Computed values

Within HSE06, CsRbPtBi2 (Cmcm) is found to have a volume per atom of 40.2 Å^3/atom.

Within r2SCAN+SOC, a (110)-oriented tetragonal Ag4CuZn5 surface (No. 123) (4.2 Å film) is found to have an E_vac − E_F of 4.41 eV.

Within r²SCAN, Fe substituting for Cu in La2Cu2O5 (Pbam) (1 in 8) is found to have a substitution energy of -2.04 eV.

Within HSE06, the neutral P vacancy (5-fold site) in tetragonal Sr2Cu4GeP3 (No. 115) (40-atom cell, from the pure elements) (remark: doubtful: it includes the strain energy of another functional's geometry) is found to have a formation enthalpy of 2.28 eV.